Computed values

Compound, Symmetry, Theory, Result
Na₂LiVF₆, "P2₁/c, #14", r2SCAN+U, valence-band effective DOS at room temperature 1.4e+21 cm^-3; VB1–VB2 splitting in the spin channel of the VBM 0.00 eV
MgIn₂CrF₆, "I4/mmm, #139", r2SCAN+U, valence-band effective DOS at room temperature 7.4e+20 cm^-3; VB1–VB2 splitting in the spin channel of the VBM 0.98 eV; absolute energy difference between the majority- and minority-spin VBMs 1.51 eV
AcAlPuO₆, "P312, #149", r2SCAN meta-GGA, valence-band effective DOS at room temperature 3.4e+20 cm^-3; VB1–VB2 splitting in the spin channel of the VBM 0.56 eV; absolute energy difference between the majority- and minority-spin VBMs 0.95 eV
Eu₆PoO₁₂, "R-3, #148", r2SCAN meta-GGA, valence-band effective DOS at room temperature 3e+20 cm^-3; VB1–VB2 splitting in the spin channel of the VBM 0.03 eV; absolute energy difference between the majority- and minority-spin VBMs 1.25 eV
C₁₄H₁₀N₂O₆V, "P-1, #2", r2SCAN+rVV10, valence-band effective DOS at room temperature 6.4e+20 cm^-3; VB1–VB2 splitting in the spin channel of the VBM 0.00 eV; absolute energy difference between the majority- and minority-spin VBMs 1.10 eV
MgCrO₃, "P-1, #2", r2SCAN+U, valence-band effective DOS at room temperature 1.6e+20 cm^-3; VB1–VB2 splitting in the spin channel of the VBM 0.19 eV; absolute energy difference between the majority- and minority-spin VBMs 1.24 eV
C₁₆H₂₀Cl₂CuN₄O₁₀, "P-1, #2", r2SCAN+rVV10, valence-band effective DOS at room temperature 5.9e+20 cm^-3; VB1–VB2 splitting in the spin channel of the VBM 0.65 eV; absolute energy difference between the majority- and minority-spin VBMs 0.60 eV
Na₂CeNp₂S₆, "C2/m, #12", r2SCAN+rVV10, valence-band effective DOS at room temperature 6.5e+20 cm^-3; VB1–VB2 splitting in the spin channel of the VBM 0.00 eV; absolute energy difference between the majority- and minority-spin VBMs 1.67 eV
Li2UCl6, P-31c, r2SCAN+rVV10, valence-band effective DOS at room temperature 1.5e+21 cm^-3; VB1–VB2 splitting in the spin channel of the VBM 0.00 eV; absolute energy difference between the majority- and minority-spin VBMs 2.26 eV
Ni3(AsO4)2, Cmce, r2SCAN+U, valence-band effective DOS at room temperature 5.6e+19 cm^-3; VB1–VB2 splitting in the spin channel of the VBM 0.01 eV; absolute energy difference between the majority- and minority-spin VBMs 0.14 eV
BaYbCo₄O₇, "Cc, #9", r2SCAN+U, valence-band effective DOS at room temperature 3.4e+20 cm^-3; VB1–VB2 splitting in the spin channel of the VBM 0.05 eV; absolute energy difference between the majority- and minority-spin VBMs 0.04 eV
Rb₃Np₂PuS₆, "C2/m, #12", r2SCAN+rVV10, valence-band effective DOS at room temperature 1.4e+20 cm^-3; VB1–VB2 splitting in the spin channel of the VBM 0.01 eV; absolute energy difference between the majority- and minority-spin VBMs 2.11 eV